Computed values

Within DFT-PBE, ScZr2C3 (#139) is found to have a volume of 12.9 Å³/atom. Within DFT (LDA), ZrSnTe4 (#10) is found to have a computed band gap of 0.00 eV. Within DFT (LDA), ScInN2 (0 1 0) (#59) (4.5 Å film) is found to have a computed band gap of 1.39 eV. HgZn5Se6 (#6) was studied in WC (remark: doubtful: it includes the strain energy of another functional's geometry), where its formation energy equals -0.58 eV/atom. A neutral oxygen vacancy (next to 2 Al) in Pb2AlNbO6 (#123) (30-atom cell) was studied in DFT-PBE, where its mean outward shift of the defect site's first shell of neighbours equals 0.253 Å and its largest shift of a host atom equals 0.258 Å. Within DFT-PBEsol, the (100) surface of TiIrSi2 (P21/m) (9.2 Å film) is found to have a work function of 4.07 eV. Within PET-OMAD-S+D3(BJ) (machine-learned potential), Zn3GaBN4 (Cc) is found to have a shear modulus (Hill average) of 29.88 GPa, a Young's modulus (Hill average) of 80.91 GPa, a highest zone-centre vibration of the computed cell of 932.3 cm⁻¹, a Poisson's ratio (Hill average) of 0.354, a longitudinal speed of sound in a polycrystal of 5.092 km/s and a transverse speed of sound in a polycrystal of 2.421 km/s. Within DFT-PBE, TiNbMo2 (#44) is found to have a bulk modulus of 191 GPa. Within DFT-PBE, SnGeSiN4 (#11) is found to have a computed band gap of 1.94 eV. InGa3C3 (11-20) (#187) (6.9 Å film) was studied in DFT-PBEsol, where its work function equals 4.52 eV. Within HSE06@PBE, hexagonal lanthanum oxysulfide (11-20) (6.0 Å film) is found to have an electron affinity of 1.30 eV. A neutral selenium vacancy (site 4 of 7) in BGSe (#7) (24-atom cell) was studied in DFT (r2SCAN), where its computed widest gap near the Fermi level equals 0.851 eV and its computed gap between filled and empty levels equals 0.851 eV. Experimentally, undoped BaGa4Se7 (Pc) has a band gap of 2.64 eV. A thin film exposing the (11-20) face of sodium bismuth sulfide (about 8 Å thick ({110} on the underlying cubic axes), with Sb for the outermost Bi) was studied in LAK, where its ionization potential equals 5.02 eV. Within vdW-DF-cx, TiTaSi2 (0 1 0) (#187) (8.7 Å film) is found to have a density of states within about 0.2 eV of the Fermi level of 0.681 states/eV per atom. nickel monoaluminide (#166) was studied in DFT (r2SCAN), where its density of states within about 0.4 eV of the Fermi level equals 0.472 states/eV per atom. TiPdPt2Si3Ge (#6) was studied in DFT-PBEsol, where its mean distance from Pt to its 10 nearest neighbours equals 2.695 Å and its mean distance from Pd to its 10 nearest neighbours equals 2.693 Å. Within PBE0, a niobium-on-tin substitution (site 3 of 4) in Sn2S3Se (#1) (1 in 8) (remark: doubtful) is found to have a net spin moment of the cell of 0.000 μB and a largest spin moment on one atom of 0.000 μB. Within DFT-PBE, the (101) surface of PtPb4 (P4/nbm) (8.9 Å film) is found to have a density of states within about 0.2 eV of the Fermi level of 0.516 states/eV per atom. A nanosheet of In2TeSe (#156) (2 layers) was studied in rev-vdW-DF2, where its computed band gap equals 0.72 eV. Within DFT (LDA), MnP-type palladium monogermanide (0 0 1) (#62) (9.5 Å film) is found to have a work function of 4.85 eV. Within PET-MAD-S 1.6 (machine-learned potential), Al5Sb2As3 (#8) is found to have a bulk modulus of 59 GPa. Within DFT (LDA), ZnCdNi4O8 (F-43m) (remark: doubtful: the cell and its end members may not have kept one structure) is found to have an energy of mixing from CdNi2O4 and ZnNi2O4 in the Fd-3m structure of 13.64 meV/atom. Ti2GeO6 (#21) was studied in HSE03 (remark: doubtful: it includes the strain energy of another functional's geometry), where its energy of mixing from TiO2 and GeO2 in the P6222 structure equals -18.50 meV/atom. Within DFT (r2SCAN), the (010) surface of CoNiGeSi (Pmc21) (17.8 Å film) (remark: doubtful: it includes the strain energy of another functional's geometry) is found to have a surface energy of 2.11 J/m2.